Within r2SCAN+rVV10, 3-atom Sn cluster on H-covered Si(100)-(2×1), each dimer atom bearing one H (lowest flat-lying form) is found to have a shortest Sn-Sn bond length in the cluster of 2.82 angstrom, a d_min(H_surf) of 2.94 angstrom, a Bader charge transfer from the cluster to the support (positive when the cluster loses electrons) of 0.08 e, a cluster net spin magnetic moment from Hirshfeld analysis of 2.0 μB and a cluster–support adhesion energy, E_adh (gas-phase cluster fixed in the adsorbed geometry as reference, positive for binding) of 0.33 eV.